## Mn2AsTe (P-6m2)
r²SCAN results
mean Bader basin volume (Mn): 12.7 Å³
mean Bader basin volume (As): 26.2 Å³
mean Bader basin volume (Te): 31.7 Å³

## C18H13BF2N2O3 (P-1)
r²SCAN+rVV10 results
mean Bader basin volume (C): 9.9 Å³
mean Bader basin volume (H): 5.9 Å³
mean Bader basin volume (B): 1.2 Å³
mean Bader basin volume (O): 17.1 Å³
mean Bader basin volume (N): 12.0 Å³
mean Bader basin volume (F): 15.4 Å³

## Ni-Zn-Sn compound Ni14ZnSn (P4/mmm)
r²SCAN results
mean Bader basin volume (Ni): 11.0 Å³
mean Bader basin volume (Zn): 10.8 Å³
mean Bader basin volume (Sn): 14.3 Å³

## hafnium zirconium silicide (Hf2ZrSi) (Cmcm)
r²SCAN results
mean Bader basin volume (Hf): 19.7 Å³
mean Bader basin volume (Zr): 18.1 Å³
mean Bader basin volume (Si): 23.6 Å³

## BiIn4SnS8 (R3m)
r²SCAN+rVV10 results
mean Bader basin volume (Bi): 23.3 Å³
mean Bader basin volume (In): 18.0 Å³
mean Bader basin volume (Sn): 28.4 Å³
mean Bader basin volume (S): 29.1 Å³

## magnesium gold fluoride (MgAu2F8) (P21/c)
r²SCAN results
mean Bader basin volume (Mg): 4.6 Å³
mean Bader basin volume (Au): 17.4 Å³
mean Bader basin volume (F): 14.2 Å³

## scandium tungsten nitride (ScWN3) (P21/m)
r²SCAN results
mean Bader basin volume (Sc): 9.3 Å³
mean Bader basin volume (W): 11.3 Å³
mean Bader basin volume (N): 16.3 Å³

## calcium ruthenium fluoride (CaRuF6) (R-3)
r²SCAN results
mean Bader basin volume (Ca): 12.1 Å³
mean Bader basin volume (Ru): 10.5 Å³
mean Bader basin volume (F): 16.0 Å³

## W-Ru-Ir compound WRu2Ir (Ama2)
r²SCAN results
mean Bader basin volume (W): 12.7 Å³
mean Bader basin volume (Ru): 14.0 Å³
mean Bader basin volume (Ir): 16.0 Å³

## FeCm2SbO7 (Imma)
r²SCAN+U results
mean Bader basin volume (Fe): 8.0 Å³
mean Bader basin volume (Cm): 16.7 Å³
mean Bader basin volume (Sb): 9.1 Å³
mean Bader basin volume (O): 13.0 Å³

## Ni4Ge3Si (Pm)
r²SCAN results
mean Bader basin volume (Ni): 11.9 Å³
mean Bader basin volume (Ge): 14.4 Å³
mean Bader basin volume (Si): 12.6 Å³

## Mg-Pd-In compound Mg2Pd2In (Fdd2)
r²SCAN results
mean Bader basin volume (Mg): 6.3 Å³
mean Bader basin volume (Pd): 26.1 Å³
mean Bader basin volume (In): 24.8 Å³

## zirconium palladium silicide (Zr3Pd7Si4) (C2/m)
r²SCAN results
mean Bader basin volume (Zr): 14.0 Å³
mean Bader basin volume (Pd): 17.5 Å³
mean Bader basin volume (Si): 14.0 Å³

## cerium uranium oxide (CeU2O7) (C2/m)
r²SCAN+U results
mean Bader basin volume (Ce): 14.9 Å³
mean Bader basin volume (U): 14.9 Å³
mean Bader basin volume (O): 12.8 Å³

## Li3CuB3O7 (P-1)
r²SCAN+U results
mean Bader basin volume (Li): 3.1 Å³
mean Bader basin volume (Cu): 9.9 Å³
mean Bader basin volume (B): 1.5 Å³
mean Bader basin volume (O): 15.9 Å³

## Cu6MnWSe8 (P-4m2)
r²SCAN results
mean Bader basin volume (Cu): 14.3 Å³
mean Bader basin volume (Mn): 11.5 Å³
mean Bader basin volume (W): 15.5 Å³
mean Bader basin volume (Se): 29.5 Å³